PBEsol run on InP (indium phosphide) (space group P6₃/mmc) finished: electronic density of states near the Fermi level (within about 0.2 eV) = 0.372 states/eV per atom, average vF = 6.713 10⁵ m/s
PBE run on InGa₃As₂Sb₂ (space group Cmm2), +1% biaxial strain in the (001) plane finished: d_max from In to its first coordination shell = 2.799 angstrom, perpendicular strain ε⊥ along the (001) normal = -0.972 %
PET-OMat-S (machine-learned potential) run on Fe2Co2BC (space group Pm), -1.5% uniaxial strain along [100] finished: energy difference ΔE with respect to the unstrained lattice = 0.991 meV/atom, stress along the uniaxial loading direction (positive for tension) = -2.226 GPa
PBE run on anatase TiO₂ finished: calculated smallest direct gap = 2.449 eV; vs experimental value: smallest direct gap 3.5 eV (anatase)